Simulation summary

pair of neutral F and Re atoms in vacuum, lowest electronic state found, head-on collision, by centre-of-mass energy | scalar-relativistic LDA (remark: not checked against measurements) | distance of closest approach (at 300 eV) 0.694 Å | distance of closest approach (at 1000 eV) 0.4967 Å | distance of closest approach (at 3000 eV) 0.3394 Å
the reaction Rh(C2H4)2(Cp)* → Rh(C2H4)(Cp)* + C2H4* on Al/Rh-terminated RhAl(110) | RPBE//rev-vdW-DF2 (remark: only an estimate, as no saddle converged; the reactant is unbound in this method, so this means little) | activation barrier from the adsorbed reactant 1.39 eV
C2H6 adsorbed on Al-terminated RuAl(100) | rev-vdW-DF2 (remark: this method missed its lab check on binding energies) | harmonic free energy of adsorption at 10 Pa (200 °C) 0.72 eV | harmonic free energy of adsorption at 10 Pa (300 °C) 0.90 eV | harmonic free energy of adsorption at 10 Pa (400 °C) 1.08 eV
N DB with two Ga back bonds and one Al back bond near the Si₃N₄/Al₀.₂₅Ga₀.₇₅N interfaces on the polar faces, 1.0 Å into the Al0.25Ga0.75N from interface 2, the N face, (000-1), of Al0.25Ga0.75N against Si3N4, total charge 0, reaction: N-H + H′2 → N-H′ + HH′ | hybrid DFT (HSE06) (remark: one path at one site in one model; an end point may not be fully relaxed; more than one step, with one saddle converged; the path dips below its end; not checked against measurements) | reverse barrier 1.56 eV